{"compound": "Mn2GeBr6", "space_group": "P-31m", "system": "P-31m order with 33% unlike pairs", "method": "rev-vdW-DF2", "largest spin moment on one atom [μB]": 4.413, "energy relative to the P-31m order with 67% unlike pairs [meV/atom]": 4.052}
{"compound": "Ba₂UNiO₆", "space_group": "Fm3̄m", "method": "HSE06", "largest spin moment on one atom [μB]": 1.695}
{"compound": "BiTl₂FeO₆", "space_group": "P1", "system": "120° magnetic spiral", "method": "r2SCAN", "largest spin moment on one atom [μB]": 3.872, "energy relative to the parallel start [meV per Fe atom]": -20.16}
{"compound": "BaSrMnO₄", "space_group": "I4mm", "method": "HISS", "largest spin moment on one atom [μB]": 2.781}